{"compound": "tetragonal ScCrO₄", "space_group": "I4₁/amd", "system": "spin-polarized, FM", "method": "DFT (r2SCAN)", "lattice constant a [Å]": 6.797, "lattice constant c [Å]": 6.093, "density [g/cm³]": 3.798, "mean distance to the nearest neighbour [Å]": 1.775}
{"compound": "monoclinic SnWSSe₃", "space_group": "Pm", "method": "r2SCAN+rVV10", "lattice constant a [Å]": 5.895, "lattice constant b [Å]": 3.577, "lattice constant c [Å]": 6.771, "density [g/cm³]": 6.651, "mean distance to the nearest neighbour [Å]": 2.495, "β of the conventional cell [°]": 91.91}
{"compound": "hexagonal LiICl₂", "space_group": "P6₃/mmc", "system": "pressure: 1 GPa", "method": "hybrid DFT (HSE06)", "lattice constant a [Å]": 3.992, "lattice constant c [Å]": 15.17, "density [g/cm³]": 3.249, "mean distance to the nearest neighbour [Å]": 2.562, "shortest distance from Li to its first shell of neighbours [Å]": 2.622, "longest distance from Li to its first shell of neighbours [Å]": 2.622}
{"compound": "trigonal CaMgCo₂Si₂", "space_group": "P3̄m1", "method": "DFT (r2SCAN)", "lattice constant a [Å]": 4.036, "lattice constant c [Å]": 6.843, "density [g/cm³]": 4.102, "mean distance to the nearest neighbour [Å]": 2.481, "shortest distance from Mg to its first shell of neighbours [Å]": 2.510, "longest distance from Mg to its first shell of neighbours [Å]": 2.711}